Simulation summary

Crystal & Space group & System & experiment & Theory & Remark & Result \\
\hline
Nb6FeSb2 & P-62m & on the lattice of Zr6FeSb2 & - & r²SCAN-L & - & D(E) averaged from about 0.2 eV below to about 0.2 eV above EF 0.932 states/eV per atom \\
Al2PtEu & Cmcm & - & - & HSE12s & - & D(E) averaged from about 0.2 eV below to about 0.2 eV above EF 0.412 states/eV per atom; spin polarization near the Fermi level 9.97 %; maximum spin magnetic moment on a single atom 7.005 μ_B \\
AlCo & Pnma & - & - & LDA & - & D(E) averaged from about 0.2 eV below to about 0.2 eV above EF 0.906 states/eV per atom \\
Al2Cu4Ni & R-3m & uniaxial [11-20] strain of +0.8% & - & GGA-PBEsol & - & D(E) averaged from about 0.2 eV below to about 0.2 eV above EF 0.374 states/eV per atom; strain energy Es 0.221 meV per atom; axial stress under uniaxial loading (tensile positive) 0.860 GPa \\
Nd2MnReGa2 & P-4m2 & - & - & r²SCAN & - & D(E) averaged from about 0.2 eV below to about 0.2 eV above EF 1.857 states/eV per atom; spin polarization near the Fermi level 53.24 %; maximum spin magnetic moment on a single atom 3.456 μ_B \\
LaFeO3 & R-3c & - & LaFeO3 (Pnma): ordered moment = 4.6 μB (for Fe) & PBEsol+SOC & - & D(E) averaged from about 0.2 eV below to about 0.2 eV above EF 0.560 states/eV per atom; maximum spin magnetic moment on a single atom 2.590 μ_B; maximum magnitude of the site-projected orbital moment 0.060 μ_B \\
V3Fe & Pm-3n & - & - & GGA-PBEsol & doubtful & D(E) averaged from about 0.2 eV below to about 0.2 eV above EF 0.759 states/eV per atom \\
RhCs2I5 & P4/mmm & - & - & revTPSS & doubtful & D(E) averaged from about 0.2 eV below to about 0.2 eV above EF 1.204 states/eV per atom \\
Pt3Hf2Si4 & P-3m1 & - & - & GGA-PBEsol & - & D(E) averaged from about 0.2 eV below to about 0.2 eV above EF 0.366 states/eV per atom \\
TaZrSr2O6 & Fm-3m & - & - & r²SCAN+SOC & - & D(E) averaged from about 0.2 eV below to about 0.2 eV above EF 0.197 states/eV per atom \\
PdLaSi2 & Cmcm & +2.25% isotropic strain within the (001) plane & - & SG4 & - & D(E) averaged from about 0.2 eV below to about 0.2 eV above EF 0.445 states/eV per atom \\
AlB2-type tantalum diboride & - & uniaxial [0001] strain of -1% & - & LDA & - & D(E) averaged from about 0.2 eV below to about 0.2 eV above EF 0.321 states/eV per atom; Fermi velocity averaged over the Fermi surface 8.951 10⁵ m/s \\
RaIrNiSe6 & P312 & on the lattice of RaIrPtSe6 & - & GGA-PBEsol & - & D(E) averaged from about 0.2 eV below to about 0.2 eV above EF 0.603 states/eV per atom \\
Ba3Ge2Si2 & Immm & at 1.5 GPa & - & LDA & - & D(E) averaged from about 0.2 eV below to about 0.2 eV above EF 0.580 states/eV per atom \\
Ti2Ge & I4/mcm & - & - & HSE12 & - & D(E) averaged from about 0.2 eV below to about 0.2 eV above EF 0.333 states/eV per atom; G_VRH 72.36 GPa; VRH Young's modulus 187.4 GPa; elastic tensor component C11 271.5 GPa; elastic tensor component C12 96.93 GPa; elastic tensor component C13 80.10 GPa \\
Zn2Cu2Pd & R-3m & - & - & WC & - & D(E) averaged from about 0.2 eV below to about 0.2 eV above EF 0.241 states/eV per atom \\
BiSnTe3 & P2_1/m & - & - & rev-vdW-DF2 & - & D(E) averaged from about 0.2 eV below to about 0.2 eV above EF 0.433 states/eV per atom \\
Np & P4/nmm & +2.4% biaxial strain in the (001) plane & - & PBEsol+SOC & - & D(E) averaged from about 0.2 eV below to about 0.2 eV above EF 2.899 states/eV per atom; Fermi velocity averaged over the Fermi surface 1.434 10⁵ m/s \\
Ga2CuTe4 & I-42m & starting space group Fmm2 & - & r²SCAN & - & D(E) averaged from about 0.2 eV below to about 0.2 eV above EF 0.479 states/eV per atom; G_VRH 17.24 GPa; VRH Young's modulus 44.50 GPa; elastic tensor component C11 51.40 GPa; elastic tensor component C12 31.98 GPa; elastic tensor component C13 25.19 GPa \\
NbSn & I4/mmm & -0.8% uniaxial strain along [001] & - & OFR2 & - & D(E) averaged from about 0.2 eV below to about 0.2 eV above EF 0.697 states/eV per atom; Fermi velocity averaged over the Fermi surface 3.399 10⁵ m/s \\
GaIn2La6Ge & F222 & - & - & GGA-PBEsol & - & D(E) averaged from about 0.2 eV below to about 0.2 eV above EF 0.755 states/eV per atom \\
HgSe2 & Fm-3m & same cell size and shape as ZnSe2 & - & HSE & - & D(E) averaged from about 0.2 eV below to about 0.2 eV above EF 0.535 states/eV per atom; Fermi velocity averaged over the Fermi surface 9.079 10⁵ m/s \\
VScCa2O6 & P4/mmm & - & - & MS2 & - & D(E) averaged from about 0.2 eV below to about 0.2 eV above EF 0.083 states/eV per atom \\
AgIn2Sb & Amm2 & - & - & HSE & doubtful & D(E) averaged from about 0.2 eV below to about 0.2 eV above EF 0.200 states/eV per atom \\
Cu4AgNi3 & P2/m & - & - & mBEEF & - & D(E) averaged from about 0.2 eV below to about 0.2 eV above EF 0.552 states/eV per atom; spin polarization near the Fermi level -39.90 %; maximum spin magnetic moment on a single atom 0.721 μ_B \\
Cu2Rh3 & R-3m & - & - & HSE & - & D(E) averaged from about 0.2 eV below to about 0.2 eV above EF 0.712 states/eV per atom; G_VRH 104.4 GPa; VRH Young's modulus 268.7 GPa; elastic tensor component C11 400.4 GPa; elastic tensor component C12 133.7 GPa; elastic tensor component C13 119.4 GPa \\
SiPd2 & I4/mmm & applied [100]–[001] shear of +3.38% & - & SCAN+rVV10 & - & D(E) averaged from about 0.2 eV below to about 0.2 eV above EF 0.326 states/eV per atom; strain energy Es 3.635 meV per atom; shear stress 2.491 GPa \\
ordered In0.5Ga0.5P0.25Sb0.75 & P4mm & - & - & HSE & - & D(E) averaged from about 0.2 eV below to about 0.2 eV above EF 0.421 states/eV per atom \\
MnFe7 & Im-3m & - & - & HSE & - & D(E) averaged from about 0.2 eV below to about 0.2 eV above EF 0.443 states/eV per atom; spin polarization near the Fermi level -51.64 %; maximum spin magnetic moment on a single atom 3.931 μ_B \\
HfNi4S4 & I-42m & - & - & MS1 & - & D(E) averaged from about 0.2 eV below to about 0.2 eV above EF 0.875 states/eV per atom \\
MoSn2S2Se4 & P3m1 & - & - & r²SCAN+rVV10 & - & D(E) averaged from about 0.2 eV below to about 0.2 eV above EF 0.183 states/eV per atom \\
WCoRu3 & Cm & +1% uniaxial strain along [001], other dimensions held & - & vdW-DF & - & D(E) averaged from about 0.2 eV below to about 0.2 eV above EF 1.024 states/eV per atom \\